First-principles data

Formula; System; Theory; Remark; Thermochemical threshold at 0 K [eV]
the gas-phase dissociative ionization e⁻ + SbO2F → SbO2 + F⁺ + 2 e⁻; -; B2GP-PLYP-D3(BJ)//ωB97X-D3(BJ); not checked against measurements; 21.12
dissociative (e,2e) reaction of gas-phase SiHBr2I leading to neutral SiBr2I and the H⁺ ion; -; r²SCAN-D4//ωB97X-D3(BJ); not checked against measurements; 17.04
the gas-phase dissociative electron attachment e⁻ + BCl2(NHtBu) → BCl(NHtBu) + Cl⁻; -; r²SCAN-D4//ωB97X-D3(BJ); not checked against measurements; 1.37
the gas-phase dissociative electron attachment e⁻ + GaMe(OH)2 → Ga(OH)2 + CH3⁻; -; CCSD(T)//ωB97X-D3(BJ); not checked against measurements; 3.24
dissociative (e,2e) reaction of gas-phase CCl yielding C⁺ and atomic Cl; -; B2GP-PLYP-D3(BJ)//ωB97X-D3(BJ); not checked against measurements; 15.35
the gas-phase dissociative ionization e⁻ + In(EtCp)Me2 → In(EtCp)Me + CH3⁺ + 2 e⁻; -; r²SCAN-D4//ωB97X-D3(BJ); not checked against measurements; 12.39
the gas-phase dissociative ionization e⁻ + [AlMe2Cl]2 → AlMe2Cl⁺ + AlMe2Cl + 2 e⁻; -; ωB97M-V//ωB97X-D3(BJ); not checked against measurements; 10.82
gas-phase dissociative ionization e⁻ + Sn(iPr)(NMe2) → Sn(NMe2) + iPr⁺ + 2 e⁻; -; r²SCAN-D4//ωB97X-D3(BJ); not checked against measurements; 9.24
dipolar dissociation (DD) channel e⁻ + IrH(PF3)3 → [PF3]⁻ + [IrH(PF3)2]⁺ + e⁻ (gas phase); -; PBE0-D3(BJ)//ωB97X-D3(BJ); not checked against measurements; 10.41
the gas-phase dissociative electron attachment e⁻ + CH2tBu → CH3C(CH)(CH3)2⁻ + H; parent molecule: neopentyl radical; CCSD(T)//ωB97X-D3(BJ); not checked against measurements; 3.91
dissociative (e,2e) reaction of gas-phase TeOCl2 leading to neutral TeOCl and the Cl⁺ ion; -; ωB97M-V//ωB97X-D3(BJ); not checked against measurements; 15.57
the gas-phase ion-pair formation e⁻ + Ta(NtBu)Br2 → TaBr2⁻ + NtBu⁺ (rearranged) + e⁻; -; r²SCAN-D4//ωB97X-D3(BJ); "not checked against measurements; a ground state's spin is unsure"; 10.63